Simulation summary

With r2SCAN, we obtain for an O atom (bonded to 2 Ga and 1 Zn; 3.83 Å from the defect) at an O vacancy holding one H (charge +1; as H on metal; the missing O was bonded to 1 Ga and 2 Zn; nearest metals Zn at 1.8 Å, Zn at 2.6 Å, Ga at 3.5 Å, Zn at 3.6 Å and Zn at 3.6 Å) in amorphous InGaZnO$_4$ (remark: not checked against measurements; a learned potential made the glass; includes a lasting rearrangement of the glass; without the cell's charged background, about 0.2 eV higher per unit of positive charge; with the core hole its sign may differ) an initial-state oxygen 1s core-electron binding energy minus its mean value in the film without defects of 0.20 eV and a defect-induced initial-state shift in the O 1s binding energy of the same atom of 0.16 eV.